Simulation summary

According to rev-vdW-DF2, a two-dimensional (2D) nanosheet of ferrous chloride (space group R-3m, No. 166) (N = 2 layers) has a density of states within about 0.2 eV of the Fermi energy of 0.802 states/eV per atom, a near-EF spin polarization of -100 % and a highest spin moment of any atom of 3.498 μ_B.

According to PBE+D3, a (010)-oriented Lu2InAl2As surface (space group Amm2, No. 38) (6.3 Å thick) has a density of states within about 0.2 eV of the Fermi energy of 0.500 states/eV per atom.

At the PBE+D4 level, the (101) surface of Na2Au (space group I4/mcm) (8.8 Å film) shows a density of states within about 0.2 eV of the Fermi energy of 0.303 states/eV per atom.

According to PBE+D2, the (10-11) surface of Ti3O2 (space group R-3c) (8.4 Å film) has a density of states within about 0.2 eV of the Fermi energy of 0.634 states/eV per atom.

At the DFT-LDA level, a (10-11)-oriented 1T-nickel ditelluride surface (space group P-3m1, No. 164) (11.1 Å thick) shows a density of states within about 0.2 eV of the Fermi energy of 0.519 states/eV per atom.

According to DFT (PBE), a (001)-cut slab of HfNi4As2 (film thickness ~8 Å, plane indexed on the ordered lattice, Co replacing the outermost Ni atoms) has a density of states within about 0.2 eV of the Fermi energy of 1.035 states/eV per atom, a near-EF spin polarization of -36.90 % and a highest spin moment of any atom of 1.335 μ_B.

According to r²SCAN+rVV10, a two-dimensional (2D) nanosheet of NiPS4 (space group C2/m, No. 12) (N = 2 layers) has a density of states within about 0.2 eV of the Fermi energy of 0.277 states/eV per atom and a highest spin moment of any atom of 0.879 μ_B.

At the DFT-LDA level, WGeSi (space group Cmcm, No. 63) (remark: doubtful) shows a density of states within about 0.2 eV of the Fermi energy of 0.152 states/eV per atom.

At the DFT (PBE) level, a (100)-oriented Ti3NbN4 surface (space group I4/mmm, No. 139) (10.7 Å thick) shows a density of states within about 0.2 eV of the Fermi energy of 0.438 states/eV per atom.

According to WC, a (001)-oriented C54-titanium disilicide surface (6.4 Å thick) has a density of states within about 0.2 eV of the Fermi energy of 0.923 states/eV per atom.

According to r2SCAN meta-GGA, the (100) surface of TiNbO4 (space group I-4m2) (5.9 Å film) has a density of states within about 0.2 eV of the Fermi energy of 0.206 states/eV per atom and a highest spin moment of any atom of 0.454 μ_B.

According to DFT (PBEsol), a (010)-oriented ordered Hf0.5Ti0.5Ge surface (space group Amm2, No. 38) (3.8 Å thick) has a density of states within about 0.2 eV of the Fermi energy of 1.214 states/eV per atom.

At the PBEsol+D3(BJ) level, fluorite-type Al2Cu (space group Fm-3m, No. 225) shows a density of states within about 0.2 eV of the Fermi energy of 0.272 states/eV per atom and a mean magnitude of the group velocity on the Fermi surface of 11.83 10⁵ m/s.

According to DFT (PBEsol), a (100)-oriented MgCo3O4 surface (space group C2/m, No. 12) (9.5 Å thick) (remark: not the ground state) has a density of states within about 0.2 eV of the Fermi energy of 0.790 states/eV per atom and a highest spin moment of any atom of 2.440 μ_B.

According to r²SCAN+D3(BJ), a (001)-oriented CaC2-type lanthanum dicarbide surface (16.3 Å thick) has a density of states within about 0.2 eV of the Fermi energy of 0.356 states/eV per atom.

According to vdW-DF-C09, a (100)-oriented ordered PtGe0.5Si0.5 surface (space group Pmma, No. 51) (9.8 Å thick) has a density of states within about 0.2 eV of the Fermi energy of 0.187 states/eV per atom.

At the DFT (PBEsol) level, L12 AuPd3 (space group Pm-3m) shows a density of states within about 0.2 eV of the Fermi energy of 1.256 states/eV per atom and a mean magnitude of the group velocity on the Fermi surface of 2.962 10⁵ m/s.

At the optB86b-vdW level, ZrTa2C3 (space group Immm, No. 71) shows a density of states within about 0.2 eV of the Fermi energy of 0.297 states/eV per atom.

At the DFT-LDA level, the (100) surface of AuCuAl2 (space group P21/m) (6.2 Å film) shows a density of states within about 0.2 eV of the Fermi energy of 0.337 states/eV per atom.

According to DFT (PBE), L21 Co2ZnGe has a density of states within about 0.2 eV of the Fermi energy of 0.654 states/eV per atom and a mean magnitude of the group velocity on the Fermi surface of 2.564 10⁵ m/s.

At the DFT (PBE) level, a (10-11)-oriented PdCo2Si6 surface (space group P-3m1, No. 164) (9.3 Å thick) shows a density of states within about 0.2 eV of the Fermi energy of 0.412 states/eV per atom.

At the DFT (PBE) level, a (100)-cut slab of TiNiSi2 (~8 Å thick, indexed on the ordered crystal's axes) shows a density of states within about 0.2 eV of the Fermi energy of 0.474 states/eV per atom.

According to DFT-LDA, a (001)-oriented MnP-type zirconium monotelluride surface (space group Pnma, No. 62) (10.5 Å thick) has a density of states within about 0.2 eV of the Fermi energy of 0.916 states/eV per atom.

According to DFT (PBEsol), a (110) film of MgAg2La (about 10 Å thick (on the ordered crystal's own axes), with Pb for the outermost La) has a density of states within about 0.2 eV of the Fermi energy of 0.325 states/eV per atom.

According to r²SCAN+D3(BJ)-ATM, a (010)-oriented TiMoAl6 surface (space group C2/m, No. 12) (7.6 Å thick) has a density of states within about 0.2 eV of the Fermi energy of 0.587 states/eV per atom.

At the revPBE level, a (100)-oriented Sr2LaTaAs4 surface (space group C2/m, No. 12) (14.3 Å thick) (remark: doubtful) shows a density of states within about 0.2 eV of the Fermi energy of 0.326 states/eV per atom.

According to r2SCAN meta-GGA, a (010)-oriented CoPd2Ni3 surface (space group Amm2, No. 38) (5.6 Å thick) has a density of states within about 0.2 eV of the Fermi energy of 1.140 states/eV per atom, a near-EF spin polarization of -70.65 % and a highest spin moment of any atom of 2.197 μ_B.

At the DFT (PBEsol) level, a (110)-oriented rocksalt lanthanum monotelluride surface (9.0 Å thick) (remark: doubtful) shows a density of states within about 0.2 eV of the Fermi energy of 0.793 states/eV per atom.

According to DFT (PBEsol), a (10-11)-oriented Pt2Cu3 surface (space group R-3m, No. 166) (9.2 Å thick) has a density of states within about 0.2 eV of the Fermi energy of 0.690 states/eV per atom.

At the DFT (PBEsol) level, a (11-20)-oriented Mn2NiAuSb2 surface (space group R3m, No. 160) (8.6 Å thick) shows a density of states within about 0.2 eV of the Fermi energy of 0.435 states/eV per atom and a near-EF spin polarization of 11.25 %.

According to DFT (PBEsol), AuCdSb (space group F-43m, No. 216) has a density of states within about 0.2 eV of the Fermi energy of 0.307 states/eV per atom and a mean magnitude of the group velocity on the Fermi surface of 8.931 10⁵ m/s.

According to DFT (PBEsol), a (001) film of GaN (about 8 Å thick, with Ti for the outermost Ga) has a density of states within about 0.2 eV of the Fermi energy of 0.406 states/eV per atom.